## Mo3Al2C [P4132], (321) surface
DFT-r2SCAN results
surface energy σ: 2.4 J/m2

## (116) VNi5Cu2 surface [#139], treated as non-magnetic
DFT-r2SCAN results
surface energy σ: 2.3 J/m2

## (310) spinel magnesium indium sulfide surface
r2SCAN+rVV10 results
surface energy σ: 0.7 J/m2

## (010) Fe13Ge2 surface [#2]
DFT-r2SCAN results
surface energy σ: 2.0 J/m2

## Sc7Al3 [Cmmm], (001) surface
DFT-r2SCAN results
surface energy σ: 1.3 J/m2

## diplatinum silicide (Pt2Si) [#139], (001)-oriented surface
DFT-PBEsol results
surface energy σ: 1.7 J/m2

## (0001) TbScAgGa3 surface [#156]
DFT-r2SCAN results
surface energy σ: 1.3 J/m2

## (111) VMoB2 surface [#38]
DFT-r2SCAN results
surface energy σ: 3.1 J/m2

## (10-1) SiTeS surface [#12]
DFT-r2SCAN results
surface energy σ: 0.0 J/m2

## (211) Na2MgTe2 surface [#72]
r2SCAN+rVV10 results
surface energy σ: 0.4 J/m2

## (013) DyV2Fe10 surface [#71]
DFT-r2SCAN results
surface energy σ: 2.3 J/m2

## (110) AgCuZnGeTe4 surface [#82]
r2SCAN+rVV10 results
remark: perhaps lowered by a distortion
surface energy σ: 0.5 J/m2